r²SCAN run on Mn4 O10 Si1 [P4̄2₁m, #113] finished: density = 5.08 g/cm³, energy above competing phases = 36 meV/atom, cohesive energy = 5.24 eV/atom
r²SCAN run on Ni1 Rb2 Se3 [Cmcm, #63] finished: density = 4.28 g/cm³, energy above competing phases = 7 meV/atom, cohesive energy = 3.17 eV/atom
r²SCAN run on C1 Fe1 Ho1 Mn1 Si1 [C2/m, #12] finished: density = 7.70 g/cm³, energy above competing phases = -8 meV/atom, states at Fermi level = 0.44 per eV per atom
r2SCAN+U run on TiO (titanium monoxide) [Pm3̄m, #221] finished: density = 4.65 g/cm³, energy above competing phases = 133 meV/atom, states at Fermi level = 0.20 per eV per atom [experimental value: TiO (phase not stated): density 4.88 g/cm³]
r²SCAN run on CuIrO3 [P2/m] finished: density = 9.00 g/cm³, energy above competing phases = 82 meV/atom, cohesive energy = 4.70 eV/atom, states at Fermi level = 0.34 per eV per atom
r²SCAN run on ZnSc₂O₄ spinel finished: density = 4.38 g/cm³, cohesive energy = 6.17 eV/atom
r²SCAN run on As5 Cr3 Eu1 Ti1 [P6̄m2, #187] finished: density = 6.48 g/cm³, energy above competing phases = 9 meV/atom, cohesive energy = 3.89 eV/atom, states at Fermi level = 0.24 per eV per atom
r²SCAN run on TiWC2 [P63/mmc] finished: density = 10.42 g/cm³, energy above competing phases = 15 meV/atom, cohesive energy = 7.57 eV/atom, states at Fermi level = 0.08 per eV per atom
r²SCAN run on SnSi5 [I-4m2] finished: density = 3.36 g/cm³, energy above competing phases = 56 meV/atom, cohesive energy = 4.38 eV/atom, states at Fermi level = 0.10 per eV per atom
GGA-PBEsol run on MnNi3 [P63/mmc] finished: density = 8.93 g/cm³, energy above competing phases = 32 meV/atom, states at Fermi level = 1.32 per eV per atom
r²SCAN run on O3 Ra1 Ru1 [Pm3̄m, #221] finished: density = 9.22 g/cm³, energy above competing phases = 83 meV/atom, cohesive energy = 5.16 eV/atom, states at Fermi level = 0.26 per eV per atom
r2SCAN+rVV10 run on Bi2 Hf1 Mn1 S6 [Pbcn, #60] finished: density = 6.38 g/cm³, energy above competing phases = 39 meV/atom, cohesive energy = 4.32 eV/atom